Simulation summary

crystal  symmetry  case  theory  result
pyrochlore Tm₂V₂O₇  -  -  HSE06  mass density 7.60 g/cc; decomposition energy (negative if stable) 40 meV/atom
In₇SnGe₇BO₂₈  P1  -  r2SCAN  mass density 5.71 g/cc; E_coh per atom 4.83 eV atom⁻¹
Co₈CrTi₄Si₁₆O₅₁  P1  -  r2SCAN+U+rVV10  B_0 38 GPa
Ba8Cu6I2O15  Fm-3m  -  r2SCAN+U  maximum magnetic moment on an individual atom 0.54 μ_B; magnetisation μ_0M 0.00 T
LuCo2B2  I4/mmm  -  r2SCAN  ΔH_f -0.5 eV atom⁻¹
Pt₃Cd₇  I4/mmm  -  r2SCAN  average volume per atom 22 Å3/atom
wolframite-type indium orthovanadate  P2/c  -  an optimally tuned hybrid (PBE-based, with a spin-orbit correction)  calculated lowest direct band gap minus fundamental band gap from the optimally tuned hybrid 0.00 eV
Ba2HfS5  P2  -  r2SCAN  average volume per atom 27 Å3/atom
Ga₆SbIO₁₄F₂  Imm2  -  optB86b-vdW  average volume per atom 11 Å3/atom
Ag₃In  P6₃/mmc  -  r2SCAN  ΔH_f -0.1 eV atom⁻¹
LiBaTeF  P4/nmm  -  HSE06  calculated smallest direct gap 3.38 eV
Er₁₂Os₇  P3̄  -  r2SCAN  average volume per atom 22 Å3/atom
Ti₄GaGe  P6̄  -  revTPSS  mass density 5.74 g/cc; density of states at the Fermi level 0.79 per eV per atom
NaLi₂Al₃Sb₂Te₂Br₂  P4̄m2  -  r2SCAN+rVV10  ΔH_f -0.9 eV atom⁻¹
WTe2  R3m  neutral Te vacancy  r2SCAN+rVV10 with the RPA's correction  formation energy of a neutral vacancy of the highest-electronegativity element, including the random phase approximation correction 2.79 eV
Hf₂N₂Po  I4/mmm  -  r2SCAN  shear modulus G 43 GPa; Young's modulus (Y) 113 GPa